Simulation summary

Be3Co in I4/mmm, No. 139 by DFT (r2SCAN) → absorption cross section per unit volume of a small sphere in water from 400 to 700 nm 13 μm²/μm³, absorption cross section per unit volume of a small sphere in water from 700 to 1350 nm 5.8 μm²/μm³
Sn4Sc3 in Cmcm, No. 63 by DFT (r2SCAN) → absorption cross section per unit volume of a small sphere in water from 400 to 700 nm 13 μm²/μm³, absorption cross section per unit volume of a small sphere in water from 700 to 1350 nm 4.8 μm²/μm³
Ga3Zn4La2Si in P-4m2, No. 115 by DFT (r2SCAN) → absorption cross section per unit volume of a small sphere in water from 400 to 700 nm 12 μm²/μm³, absorption cross section per unit volume of a small sphere in water from 700 to 1350 nm 5.2 μm²/μm³
YVB4 in Pbam by DFT (r2SCAN) → absorption cross section per unit volume of a small sphere in water from 400 to 700 nm 14 μm²/μm³, absorption cross section per unit volume of a small sphere in water from 700 to 1350 nm 5.1 μm²/μm³
Rh6Zr5Hf in C2/m, No. 12 by DFT (r2SCAN) → absorption cross section per unit volume of a small sphere in water from 400 to 700 nm 13 μm²/μm³, absorption cross section per unit volume of a small sphere in water from 700 to 1350 nm 4.5 μm²/μm³
TiPdZn in I4mm by DFT (r2SCAN) → absorption cross section per unit volume of a small sphere in water from 400 to 700 nm 14 μm²/μm³, absorption cross section per unit volume of a small sphere in water from 700 to 1350 nm 3.5 μm²/μm³
C40 VSi2 by DFT (r2SCAN) → absorption cross section per unit volume of a small sphere in water from 400 to 700 nm 9.1 μm²/μm³, absorption cross section per unit volume of a small sphere in water from 700 to 1350 nm 3.0 μm²/μm³
MoZr5 in P4/mmm, No. 123 by DFT (r2SCAN) → absorption cross section per unit volume of a small sphere in water from 400 to 700 nm 15 μm²/μm³, absorption cross section per unit volume of a small sphere in water from 700 to 1350 nm 4.7 μm²/μm³